Computed values

Rh2TeO6 (P4_2/mnm), n-type carriers by r2SCAN with spin–orbit coupling (remark: The undoped crystal's own electrons and holes change the coefficient by 10 μV/K or more up to 10²⁰ per cm³ at 300 K, up to 10²⁰ at 600 K and up to 10²¹ at 900 K, and the second set's often at heavier doping and lower temperature too. Those values hang on the gap, and on giving electrons and holes the same relaxation time. r2SCAN usually makes a gap too narrow. HSE06 gives these bands a gap of 1.51 eV) -> Seebeck coefficient at 300 K (doping 1e+18 per cm³) -194 μV/K, Seebeck coefficient at 300 K (doping 1e+19 per cm³) -214 μV/K, Seebeck coefficient at 300 K (doping 1e+20 per cm³) -208 μV/K, Seebeck coefficient at 300 K (doping 1e+21 per cm³) -67 μV/K
ScAg4 (I4/m) by r²SCAN -> electron phonon coupling lambda 0.16, three lowest branches share of lambda 29 %, superconducting temperature 0.00 K, superconducting temperature anisotropic 0.00 K, Sommerfeld coefficient with phonon enhancement 5.1 mJ/(K² mol of formula units), states of both spins at Fermi level 0.38 per eV per atom
BaSrSiS4 (P2_1/m) by r2SCAN+rVV10 -> isochoric specific heat at 298 K 0.407 J/(g K)
cubic perovskite RbPbCl3 (Pm-3m) by r2SCAN with spin–orbit coupling -> undoped conductivity over relaxation time (600 K) 6.1e-05 ×10¹⁸ per Ω m s, undoped conductivity over relaxation time (900 K) 0.0033 ×10¹⁸ per Ω m s